Relaxed structures from a DFT study of C on P's site at the P core of the 30° Shockley partial in GaP (F-43m)

They can include metastable forms and reference structures, such as a clean host or a free molecule. Learned potentials proposed many of the starting structures, and made any amorphous part.

The defect in the dipole's cell (CGa288P287, charge +1), relaxed in r2SCAN:
576
Lattice="20.6184 -18.908 0.9328 19.5518 18.908 -0.8187 0 0 15.4207" pbc="T T T"
P 12.016 9.034 -0.34
Ga 27.646 9.885 -0.28
P 16.526 5.88 -0.174
Ga 25.439 6.704 -0.185
P 18.737 9.027 -0.159
P 25.431 9.058 -0.199
Ga 14.259 9.817 -0.229
Ga 20.965 9.813 -0.152
P 14.284 12.19 -0.211
P 21.067 2.743 -0.058
Ga 16.578 3.518 -0.106
Ga 23.276 3.54 -0.076
P 23.227 5.897 -0.139
Ga 18.756 6.666 -0.141
P 20.97 12.172 -0.124
Ga 16.53 12.967 -0.138
Ga 23.194 12.956 -0.149
P 16.592 15.333 -0.065
P 23.225 15.314 -0.08
Ga 18.841 16.131 -0.035
P 12.437 -0.53 0.141
Ga 14.579 0.347 0.057
Ga 21.177 0.384 0.055
Ga 12.182 -2.952 0.306
Ga 25.812 -2.762 0.256
P 28.165 -6.685 0.399
C 10.325 -3.72 0.442
P 30.427 -3.472 0.421
Ga 30.405 -5.867 0.494
Ga 10.32 -5.708 0.451
P 8.126 -6.684 0.566
Ga 5.892 -2.818 0.682
Ga 32.697 -2.711 0.811
P 5.911 -0.434 0.816
Ga 3.772 0.413 0.915
P 39.625 -0.406 1.034
Ga 37.423 0.403 1.086
P 4.066 2.763 1.147
P 32.846 -0.35 1.181
Ga 6.342 3.521 1.216
P 6.389 5.889 1.318
Ga 33.162 3.633 1.433
P 33.2 5.974 1.469
Ga 8.642 6.646 1.501
P 9.229 -0.651 1.607
P 10.985 2.683 1.625
P 30.953 2.9 1.621
Ga 28.747 6.766 1.623
P 28.743 9.101 1.631
Ga 10.895 9.842 1.563
Ga 13.208 3.515 1.733
P 13.162 5.881 1.66
P 26.555 5.918 1.734
Ga 15.397 6.668 1.737
P 15.386 9.034 1.711
Ga 24.303 9.822 1.735
P 17.718 2.74 1.845
Ga 26.593 3.562 1.806
P 19.882 5.886 1.795
Ga 22.104 6.675 1.788
P 22.082 9.031 1.772
Ga 17.621 9.816 1.764
P 17.638 12.181 1.791
P 24.302 12.173 1.761
Ga 19.872 12.967 1.812
P 28.882 -0.395 1.937
P 24.396 2.75 1.857
Ga 19.939 3.527 1.858
P 19.925 15.329 1.886
Ga 22.16 16.123 1.871
P 15.641 -0.407 2.035
P 22.31 -0.408 1.993
Ga 11.301 0.352 1.979
Ga 17.85 0.384 1.997
Ga 24.508 0.392 1.976
P 18.011 -16.14 2.103
Ga 20.242 -15.344 2.075
P 20.224 -3.546 2.113
Ga 9.353 -3.018 2.064
Ga 15.722 -2.766 2.115
Ga 22.444 -2.766 2.122
P 20.298 -12.984 2.156
Ga 15.868 -12.165 2.214
Ga 22.533 -12.202 2.171
P 15.867 -9.816 2.239
P 22.55 -9.839 2.202
Ga 24.786 -9.063 2.249
Ga 18.089 -9.038 2.2
P 18.063 -6.683 2.186
P 24.776 -6.698 2.226
Ga 20.284 -5.904 2.175
P 13.513 -3.563 2.189
P 26.967 -3.546 2.216
Ga 30.934 0.639 2.233
Ga 11.403 -9.007 2.346
P 11.376 -6.661 2.35
Ga 13.596 -5.908 2.27
Ga 27.01 -5.912 2.299
Ga 29.194 -2.725 2.263
P 29.28 -9.877 2.396
P 31.535 -6.68 2.451
Ga 6.966 -5.949 2.488
P 7.063 -3.609 2.525
Ga 33.786 -5.922 2.64
Ga 7.241 0.35 2.618
P 33.843 -3.553 2.715
Ga 36.112 -2.78 2.806
P 2.732 -0.414 2.844
Ga 0.54 0.402 2.892
P 36.333 -0.416 2.999
Ga 34.15 0.381 3.073
P 7.507 2.684 3.129
P 34.253 2.766 3.303
Ga 32.092 6.762 3.41
Ga 9.781 3.429 3.476
P 9.775 5.823 3.46
P 29.858 6.037 3.54
P 12.017 9.032 3.514
Ga 29.876 3.72 3.556
Ga 12.013 6.649 3.562
Ga 14.259 9.815 3.627
Ga 27.63 9.856 3.577
P 14.283 12.186 3.645
P 14.348 2.734 3.705
P 27.726 2.767 3.715
P 16.527 5.886 3.682
P 23.226 5.894 3.717
Ga 18.758 6.671 3.715
Ga 25.438 6.696 3.666
P 18.741 9.033 3.695
P 25.417 9.047 3.655
Ga 20.971 9.821 3.702
P 20.984 12.183 3.73
Ga 16.526 12.963 3.721
Ga 23.214 12.972 3.701
P 21.071 2.742 3.797
Ga 16.582 3.523 3.752
Ga 23.279 3.537 3.777
P 16.585 15.328 3.8
P 23.287 15.335 3.76
Ga 18.828 16.126 3.826
P 18.999 -0.404 3.921
P 25.608 -0.407 3.931
Ga 14.465 0.38 3.934
Ga 21.203 0.386 3.913
Ga 27.794 0.388 3.874
P 21.338 -16.14 3.995
Ga 16.913 -15.334 4.047
Ga 23.582 -15.348 4.012
P 16.875 -3.546 4.044
Ga 19.092 -2.762 4.026
P 12.229 -0.432 4.035
P 16.966 -12.975 4.121
P 23.645 -12.986 4.101
Ga 19.192 -12.189 4.092
P 19.201 -9.83 4.124
Ga 21.429 -9.05 4.126
P 21.41 -6.689 4.111
Ga 16.947 -5.9 4.115
Ga 23.64 -5.914 4.138
P 23.583 -3.553 4.07
Ga 12.433 -2.793 4.133
Ga 25.807 -2.761 4.108
Ga 25.89 -12.212 4.167
P 12.535 -9.807 4.244
P 25.917 -9.842 4.189
Ga 14.757 -9.037 4.178
P 14.736 -6.691 4.172
P 28.171 -6.677 4.249
Ga 28.161 -9.06 4.296
Ga 10.275 -5.886 4.3
Ga 30.411 -5.85 4.339
P 10.214 -3.512 4.257
P 30.441 -3.452 4.25
P 8.067 -6.708 4.415
Ga 5.989 -2.806 4.495
Ga 32.735 -2.744 4.644
P 6.19 -0.433 4.622
Ga 3.946 0.386 4.738
Ga 31.012 0.635 4.731
P 39.592 -0.412 4.909
P 33.065 -0.41 5.016
Ga 37.406 0.406 4.96
P 4.094 2.751 4.992
Ga 6.357 3.515 5.05
Ga 33.193 3.64 5.247
P 6.398 5.886 5.161
P 33.21 5.981 5.313
Ga 8.646 6.648 5.348
P 30.999 2.882 5.421
Ga 10.895 9.845 5.414
P 10.945 2.664 5.505
P 13.151 5.868 5.52
Ga 28.748 6.758 5.487
P 28.743 9.092 5.493
Ga 13.192 3.497 5.599
Ga 26.598 3.558 5.624
P 19.884 5.888 5.65
P 26.555 5.914 5.588
Ga 15.391 6.662 5.594
Ga 22.104 6.674 5.642
P 15.383 9.03 5.567
P 22.078 9.03 5.628
Ga 17.621 9.814 5.62
Ga 24.298 9.815 5.592
P 17.641 12.179 5.647
P 24.294 12.166 5.621
P 17.726 2.745 5.698
P 24.401 2.748 5.712
Ga 19.944 3.531 5.711
Ga 19.876 12.967 5.664
P 19.937 15.33 5.733
Ga 22.175 16.131 5.707
P 15.671 -0.408 5.835
P 29.083 -0.339 5.771
Ga 17.871 0.389 5.822
Ga 24.516 0.392 5.847
Ga 20.238 -15.338 5.932
P 22.315 -0.406 5.866
P 18.008 -16.136 5.956
P 20.297 -12.979 6.012
Ga 22.531 -12.192 6.026
P 18.066 -6.679 6.046
Ga 20.288 -5.902 6.033
P 13.574 -3.566 6.047
P 20.223 -3.543 5.971
Ga 15.774 -2.766 5.974
Ga 22.446 -2.764 5.978
Ga 11.18 0.351 6.038
Ga 15.878 -12.163 6.063
P 15.871 -9.814 6.097
P 22.552 -9.83 6.057
Ga 24.79 -9.054 6.104
Ga 18.092 -9.035 6.056
P 24.786 -6.686 6.08
Ga 13.617 -5.92 6.101
Ga 27.023 -5.898 6.148
P 26.994 -3.526 6.062
Ga 29.226 -2.69 6.094
P 29.282 -9.875 6.247
Ga 11.42 -9.058 6.185
P 11.406 -6.72 6.185
P 31.533 -6.676 6.301
Ga 9.173 -2.898 6.334
Ga 6.961 -5.973 6.37
P 6.961 -3.628 6.443
Ga 33.787 -5.931 6.5
P 33.844 -3.562 6.576
P 2.763 -0.404 6.642
Ga 36.108 -2.776 6.671
Ga 0.561 0.401 6.713
Ga 7.089 0.396 6.675
P 36.313 -0.409 6.886
Ga 34.142 0.444 6.927
P 7.465 2.727 7.007
P 9.161 -0.608 7.055
P 34.258 2.801 7.152
Ga 9.76 3.451 7.348
Ga 29.88 3.641 7.348
P 9.767 5.838 7.318
Ga 32.099 6.757 7.26
P 29.881 5.979 7.386
Ga 12.01 6.655 7.418
P 12.016 9.037 7.368
Ga 27.624 9.833 7.438
P 16.532 5.894 7.537
Ga 25.433 6.686 7.519
P 25.411 9.036 7.512
Ga 14.261 9.815 7.484
P 14.287 12.187 7.503
P 14.372 2.736 7.559
P 27.719 2.786 7.562
Ga 16.593 3.536 7.604
Ga 23.277 3.535 7.629
P 23.221 5.891 7.573
Ga 18.761 6.674 7.569
P 18.739 9.034 7.552
Ga 20.967 9.817 7.559
P 20.973 12.176 7.588
Ga 16.532 12.966 7.577
Ga 23.197 12.959 7.562
P 23.223 15.317 7.63
Ga 27.894 0.439 7.66
P 21.068 2.742 7.654
P 16.598 15.333 7.656
Ga 18.85 16.13 7.683
P 21.344 -16.141 7.844
P 18.971 -0.4 7.785
P 25.697 -0.397 7.772
Ga 14.624 0.389 7.768
Ga 21.183 0.385 7.773
Ga 16.931 -15.326 7.904
Ga 23.589 -15.35 7.857
P 23.647 -12.987 7.948
Ga 19.196 -12.184 7.949
P 16.884 -3.541 7.918
P 23.599 -3.542 7.925
Ga 19.098 -2.758 7.889
P 12.471 -0.448 7.853
P 16.97 -12.97 7.978
Ga 25.894 -12.221 8.016
P 19.205 -9.825 7.98
P 25.918 -9.847 8.042
Ga 14.753 -9.035 8.034
Ga 21.434 -9.044 7.982
P 14.726 -6.684 8.031
P 21.419 -6.683 7.966
Ga 16.944 -5.898 7.973
Ga 23.65 -5.906 7.992
Ga 12.493 -2.815 7.992
Ga 25.831 -2.757 7.955
P 12.529 -9.807 8.115
Ga 28.16 -9.066 8.15
P 28.168 -6.681 8.103
P 30.424 -3.465 8.102
Ga 10.32 -6.052 8.158
Ga 30.407 -5.865 8.194
P 10.343 -3.74 8.159
P 8.074 -6.738 8.28
Ga 5.881 -2.796 8.389
Ga 32.698 -2.778 8.487
P 5.912 -0.418 8.527
Ga 3.765 0.416 8.63
P 32.964 -0.403 8.806
P 39.633 -0.407 8.765
Ga 37.434 0.404 8.817
P 4.063 2.766 8.858
Ga 6.336 3.531 8.926
P 6.387 5.895 9.028
Ga 33.22 3.655 9.105
Ga 30.983 0.646 9.218
P 33.207 5.989 9.174
Ga 8.642 6.647 9.212
P 9.218 -0.615 9.322
P 10.986 2.687 9.337
P 30.994 2.927 9.302
Ga 28.759 6.734 9.331
P 28.748 9.074 9.348
Ga 10.894 9.84 9.272
Ga 13.212 3.52 9.447
P 13.162 5.885 9.371
P 26.558 5.914 9.442
P 15.386 9.037 9.425
Ga 24.3 9.817 9.448
Ga 26.592 3.564 9.484
P 19.882 5.888 9.506
Ga 15.398 6.671 9.45
Ga 22.102 6.675 9.498
P 22.079 9.031 9.484
Ga 17.622 9.817 9.477
P 17.64 12.182 9.506
P 24.3 12.171 9.473
Ga 19.875 12.967 9.526
P 17.721 2.744 9.556
P 24.402 2.747 9.563
Ga 19.94 3.531 9.568
P 19.933 15.329 9.604
Ga 22.17 16.125 9.594
P 15.648 -0.404 9.75
P 22.338 -0.404 9.704
P 28.995 -0.385 9.692
Ga 11.307 0.361 9.711
Ga 17.856 0.388 9.71
Ga 24.547 0.393 9.678
P 18.016 -16.137 9.815
Ga 20.248 -15.341 9.788
P 20.229 -3.541 9.83
Ga 15.771 -2.763 9.85
Ga 22.454 -2.763 9.833
P 20.301 -12.981 9.867
Ga 15.881 -12.16 9.919
Ga 22.536 -12.198 9.881
P 22.554 -9.834 9.912
Ga 18.093 -9.034 9.911
P 18.069 -6.679 9.899
P 24.785 -6.689 9.936
Ga 20.291 -5.9 9.886
P 13.569 -3.562 9.938
P 26.991 -3.533 9.923
P 15.87 -9.813 9.951
Ga 24.791 -9.058 9.958
Ga 13.612 -5.918 9.972
Ga 27.022 -5.907 10.007
Ga 9.206 -2.9 10.045
Ga 29.236 -2.752 9.98
P 29.279 -9.876 10.106
Ga 11.42 -9.059 10.079
P 11.404 -6.718 10.107
P 31.531 -6.68 10.158
Ga 6.967 -5.962 10.225
P 6.985 -3.613 10.268
Ga 7.222 0.378 10.336
Ga 33.783 -5.93 10.354
P 33.83 -3.553 10.427
Ga 36.099 -2.781 10.518
P 2.735 -0.412 10.565
Ga 0.54 0.401 10.616
P 36.269 -0.406 10.716
Ga 34.098 0.459 10.776
P 7.503 2.7 10.841
P 34.251 2.808 11.016
Ga 32.101 6.753 11.132
Ga 9.784 3.43 11.194
P 9.775 5.824 11.171
P 12.015 9.033 11.226
Ga 29.847 3.659 11.259
P 29.877 5.987 11.252
Ga 12.013 6.649 11.275
Ga 14.257 9.818 11.341
Ga 27.633 9.85 11.288
P 14.347 2.733 11.416
P 27.697 2.787 11.429
P 16.526 5.885 11.394
P 23.226 5.894 11.425
Ga 18.757 6.67 11.426
Ga 25.437 6.695 11.374
P 18.741 9.032 11.407
P 25.418 9.046 11.366
Ga 20.971 9.819 11.415
P 14.278 12.193 11.361
P 20.985 12.182 11.442
Ga 16.523 12.967 11.432
Ga 23.215 12.971 11.419
P 21.07 2.742 11.505
Ga 16.58 3.522 11.464
Ga 23.277 3.539 11.483
P 16.576 15.334 11.512
P 23.29 15.334 11.491
Ga 18.823 16.127 11.538
P 19 -0.405 11.63
P 25.659 -0.406 11.639
Ga 14.461 0.378 11.648
Ga 21.204 0.386 11.614
Ga 27.834 0.447 11.592
P 21.337 -16.14 11.711
Ga 23.581 -15.347 11.727
Ga 19.094 -2.763 11.749
Ga 16.934 -15.325 11.76
P 16.966 -12.968 11.835
P 23.643 -12.986 11.812
Ga 19.195 -12.185 11.803
P 19.203 -9.826 11.835
Ga 21.433 -9.047 11.836
P 21.415 -6.685 11.822
Ga 16.947 -5.902 11.828
Ga 23.646 -5.911 11.849
P 16.877 -3.547 11.787
P 23.596 -3.547 11.781
Ga 25.826 -2.767 11.819
P 12.225 -0.433 11.755
Ga 25.889 -12.214 11.881
P 25.915 -9.844 11.9
Ga 14.756 -9.039 11.892
P 14.735 -6.692 11.887
Ga 12.431 -2.796 11.864
P 12.534 -9.816 11.989
Ga 28.158 -9.067 12.008
P 28.165 -6.683 11.963
Ga 10.275 -5.886 12.032
P 30.424 -3.48 11.979
P 8.069 -6.713 12.14
Ga 30.407 -5.879 12.058
P 10.216 -3.511 12.087
Ga 5.989 -2.8 12.265
P 6.193 -0.43 12.339
Ga 32.696 -2.771 12.353
Ga 3.95 0.387 12.454
P 39.561 -0.409 12.621
P 32.937 -0.394 12.676
Ga 37.364 0.409 12.68
P 4.095 2.751 12.705
Ga 6.358 3.513 12.772
P 6.398 5.885 12.874
Ga 33.21 3.649 12.985
P 33.205 5.983 13.041
Ga 8.646 6.646 13.062
Ga 10.895 9.841 13.129
Ga 30.959 0.646 13.164
P 10.942 2.654 13.216
P 30.981 2.929 13.183
P 13.149 5.863 13.231
Ga 28.753 6.75 13.198
P 28.747 9.089 13.2
Ga 13.186 3.489 13.313
P 26.554 5.923 13.298
Ga 15.388 6.659 13.305
P 15.382 9.028 13.277
P 22.08 9.028 13.339
Ga 17.619 9.812 13.33
Ga 24.3 9.815 13.306
P 24.294 12.164 13.334
P 17.722 2.739 13.408
P 24.39 2.749 13.418
Ga 19.941 3.527 13.421
Ga 26.577 3.574 13.362
P 19.883 5.885 13.36
Ga 22.103 6.673 13.353
P 17.639 12.178 13.354
Ga 19.874 12.966 13.374
P 19.932 15.329 13.443
Ga 22.168 16.129 13.426
P 15.66 -0.415 13.547
Ga 17.861 0.382 13.531
Ga 24.507 0.393 13.543
Ga 20.235 -15.34 13.647
P 22.309 -0.408 13.561
P 28.967 -0.394 13.562
P 17.999 -16.137 13.675
P 20.294 -12.98 13.724
Ga 22.529 -12.195 13.739
Ga 20.286 -5.904 13.744
P 20.226 -3.546 13.685
Ga 15.722 -2.773 13.707
Ga 22.447 -2.766 13.689
Ga 15.878 -12.162 13.781
P 15.868 -9.814 13.812
P 22.55 -9.833 13.768
Ga 24.788 -9.059 13.817
Ga 18.091 -9.036 13.768
P 18.063 -6.682 13.759
P 24.781 -6.692 13.793
Ga 13.598 -5.907 13.805
P 13.511 -3.561 13.808
P 26.983 -3.538 13.786
Ga 11.166 0.338 13.771
Ga 11.406 -9.011 13.921
P 11.383 -6.666 13.943
Ga 27.018 -5.911 13.867
Ga 29.227 -2.76 13.854
P 29.281 -9.877 13.959
P 31.53 -6.681 14.02
Ga 6.958 -5.964 14.103
Ga 33.778 -5.915 14.214
P 7.017 -3.627 14.18
P 33.818 -3.537 14.298
Ga 9.301 -3.012 14.307
P 2.759 -0.406 14.349
Ga 36.087 -2.772 14.379
Ga 0.558 0.401 14.415
Ga 7.106 0.373 14.394
P 36.23 -0.4 14.59
Ga 34.036 0.446 14.714
P 7.471 2.713 14.72
P 9.167 -0.643 14.774
P 34.235 2.801 14.891
P 9.767 5.835 15.029
Ga 32.087 6.764 14.991
Ga 9.761 3.447 15.059
P 29.867 5.989 15.107
Ga 12.009 6.652 15.129
Ga 29.847 3.654 15.155
P 14.356 2.707 15.269
P 27.689 2.783 15.281
Ga 27.796 0.437 15.447
P 18.965 -0.402 15.489
P 25.622 -0.405 15.479
P 21.344 -16.142 15.554
Ga 23.589 -15.351 15.569
Ga 16.915 -15.331 15.623
P 23.587 -3.551 15.635
P 16.871 -3.544 15.627
Ga 19.086 -2.76 15.598
P 16.963 -12.973 15.693
P 23.646 -12.99 15.659
Ga 19.191 -12.189 15.661
Ga 25.894 -12.224 15.729
P 19.201 -9.831 15.691
Ga 21.43 -9.05 15.693
Ga 14.747 -9.026 15.747
P 14.712 -6.677 15.741
P 21.412 -6.69 15.677
Ga 16.93 -5.901 15.684
Ga 23.642 -5.913 15.705
P 25.917 -9.851 15.754
P 12.523 -9.798 15.829
Ga 28.159 -9.069 15.863
